Si(100)(2×1) with 0.5 ML OH and 0.5 ML H paired on each dimer, with OH confined to one side of the row, O atom (in a molecule with no bond to the surface; bonded to H and C; accepting an H bond from O, donating an H bond to O) of intact adsorbed MeOH, at a coverage of 0.85/nm²
functional: PBEsol ΔSCF on r²SCAN+rVV10 geometries
remark: not checked against measurements
chemical shift ΔE_b of the O 1s binding energy relative to O bound to H and C in gaseous methyl alcohol: -1.78 eV

cleavage of iodine from surface-bound SiH2I2, with SiH2I and I both staying adsorbed, on CoSi2(111) terminated by silicon
functional: harmonic transition-state theory on RPBE//rev-vdW-DF2
remark: the reactant is unbound in this method, so this means little
log10(k_1/s⁻¹), forward step, T = 200 °C: 6.6
log10(k_1/s⁻¹), forward step, T = 300 °C: 7.7
log10(k_1/s⁻¹), forward step, T = 400 °C: 8.4

gaseous SiH2MeCl⁺, doublet, cation of: chloro(methyl)silane
functional: ωB97X-D3(BJ)
Hirshfeld atomic charge of Si: 0.55 e
stockholder (Hirshfeld) charge on each H atom attached solely to the central Si: 0.01 e
net Hirshfeld charge on the Me ligand: 0.36 e
Hirshfeld atomic charge of Cl: 0.08 e
spin population (Hirshfeld) of the silicon atom: 0.20
integrated spin density per monoatomic H ligand of the central Si (Hirshfeld partitioning): 0.03

cubic GaSb (No. 216), non-dissociated 60° dislocation, Burgers vector 1/2⟨110⟩, line along ⟨110⟩, glide plane (111), core structure: glide set, with a 5/7 ring and a single period, dipole array with cores 21 Å apart
functional: dielectric-dependent r²SCAN hybrid on r²SCAN geometries
remark: not checked against measurements
E/L (core + elastic), Ga/Sb core average: 0.786 eV/Å

bare monoclinic HfO2(-111), etch step HBr(g) → Br (on 1 Hf) + H (on 1 O) (HBr splitting its H-Br bond, starting over Hf and O), 1.31 nm² cell
functional: HSE06-D3(BJ)//r²SCAN+rVV10
remark: not checked against measurements
E(product) − E(separated reactants): -2.35 eV

gaseous TaF4(OSiMe3), name: tetrafluoro(trimethylsiloxo)tantalum
functional: ωB97X-D3(BJ)
shortest Ta–F bond length (central atom to ligand): 1.874 Å
longest center-to-ligand Ta–F distance: 1.898 Å
interatomic distance d(Ta-O): 1.833 Å
smallest angle subtended at tantalum by two bonded fluorine atoms: 87 °
widest F–Ta–F angle: 166 °
narrowest F–Ta–O angle: 96 °

formation of SiI2* and an adsorbed hydrogen atom from SiHI2* on silicon-terminated C49-type TiSi2(021) (Miller indices for a < c < b)
functional: optB88-vdW//rev-vdW-DF2
remark: not checked against measurements; the surface itself rearranges; an adsorbate has partly split
surface reaction energy ΔE, each adsorbate in its own cell: -0.13 eV

monoclinic InGaZnO4 (No. 10), F interstitial, cation-ordered structure, total magnetic moment 1 μB for q = 0 and 0 μB for q = -1
functional: HISS
remark: one vibration describes it poorly; from an extrapolated curve; such values missed their lab check
S_HR in charge state 0, from the geometry of charge state -1: 61

bare α-quartz SiO2(0001), closed by siloxane bridges, etch step (*O)4Si + HF(g) + H2O(g) → (*O)3SiF + *OH + H2O(g) (HF breaking the Si-O back bond, with H2O as the proton's relay), 1.44 nm² surface cell
functional: HSE06-D3(BJ)//r²SCAN+rVV10 with a ωB97M-V cluster correction
remark: not checked against measurements
E_coads (both molecules before reaction, negative when bound): -0.76 eV

V_O near the a-Al2O3/a-InGaZnO4 interface, 1.5 Å deep in the a-InGaZnO4 layer measured from interface 1, bonded to 1 Ga and 2 In
functional: DFT-HSE06
remark: one site in one model; the carrier is trapped on other atoms nearby
net spin moment of the cell at charge +1: 1 Bohr magnetons
minimum cross-vacancy Ga-In distance, q = +1: 3.98 Å
largest Hirshfeld atomic magnetic moment, on In, in charge state +1: 0.40 Bohr magnetons

HfCp(NMe2)3 adsorbed on bare MgO(100), intact molecule, surface coverage 0.71 nm^-2
functional: r²SCAN+rVV10
net charge of the adsorbed species by Bader partitioning: -0.14 e
vacuum-level change caused by the adsorbate: -0.57 eV

gaseous GeI⁻, anion of: iodogermylidyne radical
functional: ωB97M-V//ωB97X-D3(BJ)
ground-state multiplicity: 3